Simulation summary

Task: estimate the r2SCAN+rVV10 result for Sm(0001) [P6_3/mmc] grown on GaN(10-10) [P6_3mc], lattice match 3 (remark: this method failed a lab check: work of separation).
Answer: work of separation 3.09 J/m²

Task: estimate the r2SCAN+rVV10 result for R-3m RbLaO2(10-14) on F-43m YPtSb(110).
Answer: work of separation 0.919 J/m², shortest distance across 2.17 Å and interface dipole -2.73 eV

Task: estimate the r2SCAN+rVV10 result for SrF2(111) [Fm-3m] grown on HfO2(001) [P4_2/nmc], lattice match 3.
Answer: work of separation 1.26 J/m², shortest distance across 2.20 Å and interface dipole -2.07 eV

Task: estimate the r2SCAN+rVV10 result for Fm-3m DyH2(111) on Fm-3m HfN(100).
Answer: work of separation 1.82 J/m², shortest distance across 1.92 Å and contact potential 0.735 eV

Task: estimate the r2SCAN+rVV10 result for Au(100) [Fm-3m] grown on HfO2(11-1) [P2_1/c], lattice match 2 (remark: this method failed a lab check: work of separation).
Answer: work of separation 0.866 J/m²

Q: What does r2SCAN+rVV10 give for Ta3Al2C(100) [P4_132] grown on KCl(100) [Fm-3m] (remark: this method failed a lab check: work of separation)?
A: The work of separation is 0.649 J/m².

Q: What does r2SCAN+rVV10 give for TaN(10-10) [P-62m] grown on BeTe(110) [F-43m] (remark: this method failed a lab check: work of separation)?
A: The work of separation is 1.92 J/m².

Q: What does r2SCAN+rVV10 give for Ir(111) [Fm-3m] grown on Cu3Sn(100) [Pmmn]?
A: The work of separation is 4.21 J/m², the shortest distance across is 2.64 Å and the contact potential is 0.862 eV.

Q: What does r2SCAN+rVV10 give for Pnnm NiSb2(101) on Fd-3m Ge(100) (remark: this method failed a lab check: work of separation)?
A: The work of separation is 1.34 J/m².

Task: estimate the r2SCAN+rVV10 result for ScSb(100) [Fm-3m] grown on CaSe(100) [Fm-3m], lattice match 2 (remark: this method failed a lab check: work of separation).
Answer: work of separation 0.407 J/m²

Q: What does r2SCAN+rVV10 give for W(111) [Im-3m] grown on Ni2Ge(101) [Pnma]?
A: The work of separation is 4.62 J/m², the shortest distance across is 2.44 Å and the contact potential is -0.527 eV.

Q: What does r2SCAN+rVV10 give for La2O2S(0001) [P-3m1] grown on Y2O3(110) [Ia-3]?
A: The work of separation is 1.22 J/m², the shortest distance across is 2.19 Å and the interface dipole is 0.601 eV.

Task: estimate the r2SCAN+rVV10 result for R-3c Al2O3(0001) on P63/mmc YSF(0001).
Answer: work of separation 1.79 J/m², shortest distance across 1.73 Å and interface dipole -1.73 eV

Task: estimate the r2SCAN+rVV10 result for a Re(0001)/spinel-structured MgGa2O4(001) stack (remark: this method failed a lab check: a work of adhesion's change between two substrates).
Answer: work of separation 1.14 J/m², work of adhesion (at most twice the metal's surface energy) 1.14 J/m² and contact angle 130 degrees

Q: What does r2SCAN+rVV10 give for Ru(0001) [P6_3/mmc] grown on CdO(100) [Fm-3m] (remark: this method failed a lab check: work of separation)?
A: The work of separation is 1.90 J/m².

Task: estimate the r2SCAN+rVV10 result for ZrN(100) [Fm-3m] grown on LaRh(010) [Cmcm].
Answer: work of separation 1.23 J/m², shortest distance across 2.93 Å and contact potential -0.763 eV

Q: What does r2SCAN+rVV10 give for Bi(0001) on TaN-ended Ta2N(10−11) (ε-Fe2N structure)?
A: The work of separation is 1.36 J/m², the work of adhesion (at most twice the metal's surface energy) is 0.622 J/m², the contact angle is 0 degrees and the spacing is 1.96 Å.

Q: What does r2SCAN+rVV10 give for ZnAl2Se4(100) [I-4] grown on CsPbF3(100) [Pm-3m]?
A: The work of separation is 0.150 J/m², the shortest distance across is 3.03 Å and the interface dipole is 0.214 eV.

Task: estimate the r2SCAN+rVV10 result for BaSnO3(100) [Pm-3m] grown on LaSF(001) [P4/nmm].
Answer: work of separation 1.09 J/m², shortest distance across 2.53 Å and interface dipole -0.564 eV

Q: What does r2SCAN+rVV10 give for LiBr(100) [Fm-3m] grown on BeO(10-10) [P6_3mc]?
A: The work of separation is 0.354 J/m², the shortest distance across is 1.99 Å and the interface dipole is 0.496 eV.

Task: estimate the r2SCAN+rVV10 result for MnO(100) [Fm-3m] grown on TiO2(110) [P4_2/mnm].
Answer: work of separation 0.940 J/m², shortest distance across 2.05 Å and interface dipole -1.56 eV

Task: estimate the r2SCAN+rVV10 result for Li2Se(111) [Fm-3m] grown on Na3P(0001) [P6_3/mmc].
Answer: work of separation 0.559 J/m², shortest distance across 2.52 Å and interface dipole 0.759 eV

Q: What does r2SCAN+rVV10 give for P63mc BeO(10-10) on P4/mmm Ca3BN3(100)?
A: The work of separation is 1.39 J/m², the shortest distance across is 1.61 Å and the interface dipole is 1.12 eV.

Q: What does r2SCAN+rVV10 give for Si2N2O(110) [Cmc2_1] grown on 4H SiC(11-20)?
A: The work of separation is 3.14 J/m², the shortest distance across is 1.77 Å and the interface dipole is -0.542 eV.

Task: estimate the r2SCAN+rVV10 result for LaOBr(001) [P4/nmm] grown on Sr2PdO3(001) [Immm].
Answer: work of separation 0.357 J/m², shortest distance across 3.18 Å and interface dipole 0.218 eV

Q: What does r2SCAN+rVV10 give for FePd(100) [P4/mmm] grown on LaAlO3(10-14) [R-3c] (remark: this method failed a lab check: work of separation)?
A: The work of separation is 1.65 J/m².

Q: What does r2SCAN+rVV10 give for a Pb(111)/δ-MoN-structured MoN(10−10) stack?
A: The work of separation is 0.960 J/m², the work of adhesion (at most twice the metal's surface energy) is 0.931 J/m², the contact angle is 0 degrees and the spacing is 2.31 Å.

Task: estimate the r2SCAN+rVV10 result for Rb2TeCl6(100) [Fm-3m] grown on 4H SiC(11-20).
Answer: work of separation 0.412 J/m², shortest distance across 2.22 Å and interface dipole -2.39 eV

Task: estimate the r2SCAN+rVV10 result for TiW(110) [Fd-3m] [bcc (110)] grown on YScO3(100) [Pnma] (remark: this method failed a lab check: work of separation).
Answer: work of separation 2.13 J/m²

Task: estimate the r2SCAN+rVV10 result for Sb(0001) [R-3m] grown on MgI2(0001) [P-3m1], lattice match 2 (remark: this method failed a lab check: work of separation).
Answer: work of separation 0.185 J/m²

Q: What does r2SCAN+rVV10 give for TbZn(110) [Pm-3m] grown on AlN(11-20) [P6_3mc] (remark: this method failed a lab check: work of separation)?
A: The work of separation is 1.83 J/m².

Task: estimate the r2SCAN+rVV10 result for MgO(100) [Fm-3m] grown on AgLaOS(102) [P4/nmm].
Answer: work of separation 0.824 J/m², shortest distance across 2.06 Å and interface dipole -0.634 eV